Computed values

When a surface Hf atom (bonded to 6 O, and to O of the adsorbate; 3.2 Å below the adsorbate-free surface's top heavy atom) beside intact adsorbed HCOOH on a-HfO$_2$ functionalized with OH at 6.7 groups/nm² (coverage 0.84 per nm²) is calculated with r2SCAN ΔSCF on r2SCAN+rVV10 geometries (remark: its lab check passed, but had no case like this; one small patch, and a learned potential made the glass; at best metastable, as a reacted form is lower; less sure for a transition metal in a compound), the Hf 4f7/2 CLS relative to the substrate component is 0.40 eV, the initial-state Hf 4f7/2 chemical shift referenced to the substrate signal is 0.29 eV and the Hf 4f7/2 core-level shift from the substrate line (final-state part only) is 0.11 eV.
We ran r2SCAN ΔSCF on r2SCAN+rVV10 geometries on a Hf atom (in a molecule with no bond to the surface; bonded to 2 Cl and 10 C) of intact adsorbed HfCp2Cl2 on a-SiO$_2$ functionalized with OH at 4.1 groups/nm² (coverage 0.69 per nm²) (remark: not checked against measurements; one small patch, and a learned potential made the glass; the surface is metastable, as it has a lower form; less sure for a transition metal in a compound) and found that its core-level Hf 4f7/2 binding-energy shift (relative to Hf bonded to 2 Cl and 10 C in gaseous HfCp2Cl2) is -0.25 eV, its initial-state part of the Hf 4f7/2 shift (relative to Hf bonded to 2 Cl and 10 C in gaseous HfCp2Cl2) is 0.35 eV and its final-state (screening) part of the Hf 4f7/2 shift (relative to Hf bonded to 2 Cl and 10 C in gaseous HfCp2Cl2) is -0.60 eV.